## As$_{2}$Se$_{3}$(100) in Pnma
band alignment (HSE06, as a correction to r²SCAN+rVV10) results
margin for making hydrogen at pH 7 by HSE06: -0.04 eV
margin for making oxygen at pH 7 by HSE06: -0.01 eV
limiting margin for splitting neutral water by HSE06 at the most stable face: -0.04 eV

## BaY$_{2}$F$_{8}$ in C2/m
HSE06 hybrid DFT results
calculated band gap: 9.54 eV

## Cu$_{2}$FeGeSe$_{4}$ in I$\bar{4}$2m, element: Fe
r²SCAN, calibrated results
isomer shift of ⁵⁷Fe: 0.54 mm/s

## CoSnAs in P2$_{1}$/c
r²SCAN+rVV10 results
volume: 17.7 Å³/atom